First-principles data

inverse perovskite AlCSc3 was studied in DFT-LDA, where its heat of formation equals -0.66 eV atom⁻¹. monoclinic Ag3Cu3Sn2 intermetallic (Pm) was studied in GGA-PBE (remark: doubtful: it includes the strain energy of another functional's geometry), where its heat of formation equals 0.10 eV atom⁻¹. orthorhombic iron platinum zinc boride FePt6Zn5B3 (Cmcm) was studied in GGA-PBE, where its heat of formation equals -0.22 eV atom⁻¹. orthorhombic C2SiTa (Pmm2) was studied in GGA-PBE (remark: doubtful: it includes the strain energy of another functional's geometry), where its heat of formation equals 0.44 eV atom⁻¹.